DFT results

Q: What does TASK give for potassium lutetium oxide (KLuO$_{2}$) (P6$_{3}$/mmc)?
A: The harmonic mean of the directional hole effective masses is 1.413 m0.

Q: What does PBEsol+DMFT give for intermetallic RuGa$_{2}$ (Fddd) (at 3 GPa)?
A: The largest paramagnetic-state d-shell local moment at long times is 0.000 Bohr magnetons and the largest instantaneous d-shell magnetic moment is 1.456 Bohr magnetons.

Task: estimate the HSE06+D3 result for Lu2Sc2S4BrCl3 (Fmm2).
Answer: theoretical E$_{gap}$ 3.31 eV

Q: What does DFT (r2SCAN) give for LaFeF6 (Fm-3m) (-0.8% biaxial strain in the (110) plane) (remark: without LO-TO splitting)?
A: The highest phonon wavenumber at q = 0 (without LO–TO splitting) is 616 cm-1.

Q: What does MACE-MPA-0 (machine-learned potential) give for aluminum indium gallium nitride (Al$_{2}$In$_{2}$GaN$_{5}$) (R$\bar{3}$m)?
A: The shear modulus (VRH average) is 107.6 GPa, the Young's modulus (Voigt–Reuss–Hill average) is 275.1 GPa, the C11 is 376.1 GPa, the C12 is 154.8 GPa, the C13 is 96.48 GPa and the C33 is 415.5 GPa.

Q: What does rVV10 give for ordered In$_{0.5}$Ga$_{0.5}$At$_{3}$ (C2)?
A: The maximum zone-centre phonon frequency ω$_{max}$ of the modelled cell is 142.4 cm-1 and the formation energy referenced to the C2/m phases of InAt$_{3}$ and GaAt$_{3}$ is 3.251 meV atom⁻¹.

Task: estimate the PET-MAD-S 1.6 (machine-learned potential) result for intermetallic BaLa$_{2}$Cu (P4mm).
Answer: C44 11.75 GPa, polycrystalline Poisson's ratio ν (Hill average) 0.305, polycrystalline longitudinal elastic wave velocity v$_{l}$ 2.588 km/s, transverse acoustic velocity v$_{T}$ in polycrystalline form 1.371 km/s and elastic Debye temperature θ$_{D}$ 141.1 K

Task: estimate the r2SCAN+D3(BJ) result for magnesium scandium telluride (MgSc$_{2}$Te$_{4}$) (R$\bar{3}$m).
Answer: formation enthalpy -1.29 eV per atom

Task: estimate the mBEEF result for Al4NPAs2 (P-42m).
Answer: theoretical minimum vertical band gap 0.550 eV

Q: What does DFT (PBEsol) give for yttrium indium selenide (YInSe$_{2}$) (R$\bar{3}$m)?
A: The formation enthalpy is -1.29 eV per atom.

Task: estimate the vdW-DF-cx result for silver gold sulfide (AgAuS) (P2$_{1}$/m) (remark: doubtful: it includes the strain energy of another functional's geometry).
Answer: formation enthalpy -0.01 eV per atom

Task: estimate the MACE-MPA-0 (machine-learned potential) result for Li$_{2}$SnGeAs$_{2}$ (P1).
Answer: shear modulus (VRH average) 8.27 GPa, Young's modulus (Voigt–Reuss–Hill average) 22.58 GPa, polycrystalline Poisson's ratio ν (Hill average) 0.365, polycrystalline longitudinal elastic wave velocity v$_{l}$ 2.873 km/s, transverse acoustic velocity v$_{T}$ in polycrystalline form 1.324 km/s and elastic Debye temperature θ$_{D}$ 161.4 K